DFT results

With rVV10, we obtain for Au$_{4}$In$_{7}$Sb (Amm2) (at 1 gigapascals) a density of states within about 0.4 eV of the Fermi level of 0.320 states/eV per atom.
Calculations on YFeSi (P4/nmm) with PET-OMat-S (machine-learned potential) yield a volume of 17.7 Å³ per atom.
Calculations on VSnS2Se2 (P3m1) (+1.6% biaxial strain in the (0001) plane, other dimensions held) with r²SCAN+D3(BJ) yield a magnetic moment of 0.17 μB per atom.
With PET-MAD-S 1.6 (machine-learned potential), we obtain for γ-silicon nitride an energy relative to the P31c structure of 159.4 meV/atom.